Formula  System  Functional  Remark  O 1s chemical shift relative to the same atom in the absence of the defect [eV]
amorphous InGaZn₄O₇ capped with amorphous HfO₂  O atom (bonded to 3 Zn at 1.97 to 2.06 Å and 1 In at 2.07 Å; 4.4 Å from the defect's centre; 2.8 Å into the amorphous InGaZn4O7 from the interface) at an O vacancy (charge +2; 0.6 Å into the amorphous InGaZn4O7 from the interface) in a stack  HSE06 ΔSCF  atoms' shifts narrowly missed their lab check; one small model of the interface; includes a wider rearrangement of the stack  0.85